{"compound": "YAG (yttrium aluminum garnet)", "space_group": "Ia-3d", "system": "Li_Y defect", "method": "DFT-HSE06", "highest stable charge [e]": 4, "lowest stable charge [e]": -2}
{"compound": "clean (10-10) facet of AlN", "system": "etch step CF4(g) → CF2 (on 1 N) + 2 F (each on 1 Al), with the surface's Al-N formed, and Al-N parted (CF4 breaking its C-F bond), computational cell spanning 0.93 nm² in the surface plane", "method": "transition-state theory on HSE06-D3(BJ)//r2SCAN+rVV10", "remark": "not checked against measurements; a lower path may exist; crowded by its periodic images", "log10 of the rate of crossing the barrier in s⁻¹ (from the gas at 1 Torr, per free site, 25 °C)": -17.0, "log10 of the rate of crossing the barrier in s⁻¹ (from the gas at 1 Torr, per free site, 250 °C)": -8.2, "log10 of the rate of crossing the barrier in s⁻¹ (from the gas at 1 Torr, per free site, 600 °C)": -3.2, "log10 of the rate constant of crossing the barrier in s⁻¹ (from the adsorbed state, 25 °C)": -10.8, "log10 of the rate constant of crossing the barrier in s⁻¹ (from the adsorbed state, 250 °C)": -0.4, "log10 of the rate constant of crossing the barrier in s⁻¹ (from the adsorbed state, 600 °C)": 5.2}
{"compound": "adsorbate-free NiAl(110)", "system": "ordered monolayer of the phosphonic acid C11H25O3P (R-PO(OH)2 → RPO3H* + ½ H2, R = undecyl), coverage 3.46 molecules nm⁻², 2 per surface cell", "method": "optB88-vdW on rev-vdW-DF2 geometries", "remark": "not checked against measurements; noisy by about 0.05 eV", "work function of the uncoated surface [eV]": 4.90}
{"compound": "reaction Rh(cod)(Cp)* → Rh(cyclo[CCH2CH2CHCHCH2CH2CH])(Cp)* + H* on Rh(100)", "system": "cod: 1,5-cyclooctadiene", "method": "harmonic transition-state theory on optB88-vdW//rev-vdW-DF2", "remark": "the same calculation in rev-vdW-DF2 missed its lab check on barriers; only an estimate, as no saddle converged", "log10 of the forward rate constant in s⁻¹ (200 °C)": 7.7, "log10 of the forward rate constant in s⁻¹ (300 °C)": 8.5, "log10 of the forward rate constant in s⁻¹ (400 °C)": 9.0, "log10 of the reaction probability per collision from the gas (300 °C)": 0.0}
{"compound": "a-SiO2 functionalized with OH at 4.1 groups/nm²", "system": "Cl atom (in Cl3Nb; bonded to Nb; accepting an H bond from O; Cl-Nb 2.37 Å) of the adsorbed product of the step O-H* + O-NbCl4* → (O)2NbCl3* + HCl (earlier: NbCl5 binds at O-H and loses Cl as HCl), surface coverage 0.69 nm⁻²", "method": "HSE06 ΔSCF on r2SCAN+rVV10 geometries", "remark": "its lab check passed, but had no case like this; one small patch, and a learned potential made the glass; the surface is metastable, as it has a lower form; the product may have lower forms", "core-level Cl 2p3/2 binding energy (from the vacuum level of the adsorbate-free surface, calibrated to one measured line) [eV]": 204.79}
{"compound": "bare β-Si3N4(0001)", "system": "N atom (bonded to C and W, and to Si of the surface) of intact adsorbed W(NtBu)2(NMe2)2, coverage 0.67 per nm²", "method": "r2SCAN ΔSCF on r2SCAN+rVV10 geometries", "remark": "not checked against measurements; the surface is metastable, as it has a lower form; partly dissociated, with a bond stretched by over 18%", "initial-state part of the N 1s shift (relative to N bonded to C and W in gaseous W(NtBu)2(NMe2)2) [eV]": 1.74}
{"compound": "anatase titania", "space_group": "I41/amd", "system": "Au_i defect, at the global minimum of its migration energy profile", "method": "DFT-PBEsol", "remark": "not checked against measurements", "lowest principal value of the elastic dipole (positive if it expands the crystal) (charge +3, Fermi level at the valence band top) [eV]": 15.0, "middle principal value of the elastic dipole (positive if it expands the crystal) (charge +3, Fermi level at the valence band top) [eV]": 21.3, "highest principal value of the elastic dipole (positive if it expands the crystal) (charge +3, Fermi level at the valence band top) [eV]": 21.3}
{"compound": "O-deficient, N-doped tetragonal HfO2 (P42/nmc) with 3.12% N on anion sites and 1.56% compensating vacancies on O sites", "system": "clamping: polar-phase (001) plane at -2% biaxial strain, orientation: lowest in energy for this phase, cell: Hf32O61N2", "method": "r2SCAN+rVV10", "remark": "the tetragonal cell is distorted, and is tetragonal only on average", "mean Born effective charge of Hf [e]": 5.21, "mean Born effective charge of O [e]": -2.63, "mean Born effective charge of N [e]": -3.22}
{"compound": "the aqueous oxidation of the Si-Si bond of SiH2(OH)-SiH3 (a cluster model of silicon) by ClO⁻", "system": "3 further explicit waters, etchant at 1 mol/L, one-step oxidation", "method": "r2SCAN-D4/SMD//B3LYP-D4", "remark": "this method missed its lab check; only the oxidant's O transfer was searched, and its Cl transfer may be much faster", "Gibbs energy barrier at 25 °C (largest rise from the reactants or any minimum reached first) [kJ/mol]": 34.0, "log10 of the Eyring rate per bond in s⁻¹ (25 °C, 1 mol/L of etchant)": 6.8}
{"compound": "heavily vanadium-doped silicon (Fd-3m, 3.12% of sites substituted, 1.5×10²¹ cm⁻³)", "system": "periodic charge-neutral doping, pristine r2SCAN lattice constants, SOC not included", "method": "TASK on r2SCAN geometries", "remark": "not checked against measurements; its carriers are neither clearly free nor bound; the valence band edge is ill-defined", "mean energy of the majority-spin V d level in the valence band (above the valence band edge) [eV]": -0.81, "bottom of the majority-spin V d level in the valence band (above the valence band edge) [eV]": -2.05, "top of the majority-spin V d level in the valence band (above the valence band edge) [eV]": -0.28, "filling of the majority-spin V d level in the valence band [%]": 100, "share on V of the majority-spin V d level in the valence band [%]": 57}
{"compound": "tetragonal HfO2 (P42/nmc) with cation sites 3.12% occupied by Ca and O sites 1.56% vacant for compensation and 3.12% vacant uncompensated", "system": "unstressed, disorder represented by a single Hf31CaO61 quasirandom cell", "method": "DFT-HSE06", "remark": "not checked against measurements; the tetragonal cell is distorted, and is tetragonal only on average", "calculated band gap (counting any defect levels) [eV]": 1.83}
{"compound": "Si(100) 2×1 with both atoms of every dimer bearing one F", "system": "etch step F(g) → F (on its neighbour Si), with none of the surface's bonds parted (the first reaction of F• near the C-Si back bond of (*Si)2(*SiF)CF; C in place of the reacting Si atom), simulation cell with a 1.18 nm² cross-section parallel to the surface", "method": "r2SCAN+rVV10", "remark": "a structure isn't fully relaxed; its electronic state is in doubt", "length of the new Si-F bond in the product [Å]": 1.64}
{"compound": "bilayer of GaSe-type Ga2SSe (S-Ga-Ga-Se from the bottom) on SnS2 in AbC BccB stacking", "system": "stacking notation starts at the bottom, capitals mark anions, common in-plane lattice imposed on the layers", "method": "rev-vdW-DF2", "remark": "not checked against measurements", "valence band maximum relative to the vacuum above [eV]": -6.000, "conduction band minimum relative to the vacuum above [eV]": -5.180}
{"compound": "GaSb (F-43m) at a substitutional Mg doping level of 2.7×10²⁰ cm⁻³ (Ga-site dopant fraction x = 1.56%)", "system": "periodically repeated neutral impurity, at the pure host's r2SCAN+rVV10 lattice constants, SOC not included", "method": "TASK on r2SCAN geometries", "remark": "not checked against measurements", "shift of the valence band edge on doping (aligned at the host's cores) [eV]": 0.031, "spectral weight kept by the valence band edge [%]": 98, "share of the valence band edge on Mg [%]": 0.2, "shift of the conduction band edge on doping (aligned at the host's cores) [eV]": 0.028, "spectral weight kept by the conduction band edge [%]": 96, "share of the conduction band edge on Mg [%]": 0.0}
{"compound": "amorphous indium gallium oxide with an atomic In:Ga ratio of 1:2", "system": "Ga atom (bonded to 5 O; 3.73 Å from the defect) at an O vacancy (charge +2; the missing O was bonded to 2 In and 1 Ga; nearest metals In at 1.6 Å, Ga at 2.6 Å, In at 2.6 Å, Ga at 3.1 Å and Ga at 3.6 Å)", "method": "DFT-r2SCAN", "remark": "such values missed their lab check; a learned potential made the glass; includes a lasting rearrangement of the glass", "quadrupole coupling C_Q of ⁷¹Ga [MHz]": -9.5, "field-gradient asymmetry η": 0.64}
{"compound": "iron", "space_group": "Im-3m", "system": "(100) cleavage through a layer of substitutional Al on Fe sites, Γ_Al = 3.22 nm⁻² (1 per 4 primitive 2D cells), cell charge q = 0, cleaved between atomic planes spaced by 1.39 Å", "method": "RPBE on rescaled PBEsol geometries", "remark": "not checked against measurements", "change in the rigid work of separation per Al atom (from the pure crystal's) [eV]": -0.57, "peak traction (in rigid separation, estimated at PBEsol's peak opening) [GPa]": 27.5, "relative change in the peak traction (from the pure crystal's, estimated at PBEsol's peak opening) [%]": -9.1}
{"compound": "amorphous gallium zinc oxide with an atomic Ga:Zn ratio of 2:1", "system": "Zn atom (bonded to 4 O; 2.88 Å from the defect) at interstitial H (charge -1; as a hydroxyl; nearest metals Zn at 2.3 Å, Ga at 2.4 Å, Zn at 2.9 Å, Ga at 2.9 Å and Ga at 3.1 Å)", "method": "LAK on r2SCAN geometries", "remark": "such values missed their lab check; a learned potential made the glass; metals trap two of the electrons; includes a lasting rearrangement of the glass", "quadrupole coupling C_Q of ⁶⁷Zn [MHz]": -26.1}
{"compound": "adsorbate-free rutile-type GeO2(110)", "system": "ordered monolayer of the amine C8H19N (R-NH2 → RNH2*, R = octyl), coverage 4.2 molecules nm⁻², 3 per surface cell", "method": "rev-vdW-DF2", "remark": "not checked against measurements; sensitive to the slab's thickness; not every molecule is bonded to the surface", "reaction energy per molecule (from the uncoated surface and the gas, negative if favourable) [eV]": -1.96, "reaction energy per area (from the uncoated surface and the gas, negative if favourable) [eV/nm²]": -8.2}
{"compound": "C diffusion along the Cu(111)/Al-terminated α-Al2O3(0001) coincidence interface", "system": "13:4 surface unit cells, twist angle 13.9°, in-plane strain in Al2O3 of -4.2% and -4.2%", "method": "DFT-r2SCAN", "remark": "this method missed its lab check; an idealized interface; the cell's two interfaces act on each other across the thin layer", "migration barrier of the interstitial C (along [-101]) [eV]": 0.77, "migration barrier of the interstitial C (along [1-21]) [eV]": 0.77}
{"compound": "germanium", "system": "(P_Ge–V_Ge) defect complex, at the measured lattice, charge 0, spin 1/2, about Cs symmetry, nucleus: Ge with 4 Ge at 2.45 to 2.46 Å, 4.16 Å from the atom with the most spin", "method": "PBEsol on HSE06 geometries", "remark": "probably depends on the cell's size; sensitive to the k-mesh; rough, as it's sensitive to the k-mesh; the isotropic part lacks core polarization", "isotropic ⁷³Ge hyperfine coupling a [MHz]": -5.18, "axial ⁷³Ge hyperfine coupling b (A∥ = a + 2b) [MHz]": -1.73}
{"compound": "amorphous Ga2O3", "system": "O atom (bonded to 3 Ga; 3.04 Å from the defect) at an O vacancy with one H 2.1 Å away (charge -1; as H on metal; the missing O was bonded to 3 Ga; the metals nearest to the vacant site are Ga at 1.4 Å, Ga at 1.6 Å, Ga at 2.2 Å, Ga at 3.2 Å and Ga at 3.6 Å)", "method": "LAK on r2SCAN geometries", "remark": "such values missed their lab check; a learned potential made the glass; metals trap two of the electrons", "quadrupole coupling C_Q of ¹⁷O [MHz]": 4.43}
{"compound": "(0001) face of hexagonal-phase La2O3 after hydroxylation, with OH at an areal density of 10.0 nm⁻²", "system": "surface O atom (bonded to O and 3 La; 2.7 Å below the adsorbate-free surface's top heavy atom) beside reacted F2 (split into 2 × F (on La)), surface coverage 0.83 nm⁻²", "method": "r2SCAN+rVV10", "remark": "one of several forms of this termination; the surface is metastable, as it has a lower form; other products may be lower", "bond length O-O [Å]": 1.46, "shortest bond length O-La [Å]": 2.41, "longest bond length O-La [Å]": 2.56}
{"compound": "gallium(III) nitride", "system": "(F_N–Ge_Ga) defect complex, spin state with total moment 0 μB for defect charge +3 and 1 μB for defect charge +2", "method": "DFT-r2SCAN", "remark": "one charge is never the lowest (negative U); the pair isn't bound at some charges; one vibration describes it poorly; from an extrapolated curve; such values missed their lab check", "Huang Rhys factor (charge +2, from the geometry of charge +3)": 46}
{"compound": "aluminum", "space_group": "Fm-3m", "system": "S bound to a monovacancy, nearest neighbors of S: 9 Al", "method": "RPBE on rescaled r2SCAN geometries", "remark": "not checked against measurements", "binding energy of interstitial S to the vacancy (positive if they attract, without zero-point energy) [eV]": 1.68, "binding energy of interstitial S to the vacancy (positive if they attract, with zero-point energy from r2SCAN) [eV]": 1.72}